Q: What does HSE12s+SOC give for a (0 0 1)-oriented MgZrSb surface (I4/mmm) (t_film = 14.7 Å)?
A: The mean density of states in a window of roughly ±0.2 eV centred on EF is 0.471 states/eV per atom.

Q: What does DFT (PBEsol) give for a (101̄0)-oriented Y₃NiIn₂Ga₃ surface (P6̄2m) (t_film = 18.4 Å)?
A: The mean density of states in a window of roughly ±0.2 eV centred on EF is 0.496 states/eV per atom.

Task: estimate the DFT (PBEsol) result for a (1 0 0)-oriented Sc₂Te surface (C2/m) (t_film = 22.5 Å).
Answer: mean density of states in a window of roughly ±0.2 eV centred on EF 1.086 states/eV per atom

Task: estimate the DFT (PBEsol) result for LaFe₂PN (Cmcm).
Answer: mean density of states in a window of roughly ±0.2 eV centred on EF 0.657 states/eV per atom, Hill shear modulus 100.5 GPa, VRH-averaged elastic modulus E 256.6 GPa, VRH Poisson's ratio 0.277, polycrystalline longitudinal sound velocity 6.588 km/s and vt (polycrystal) 3.660 km/s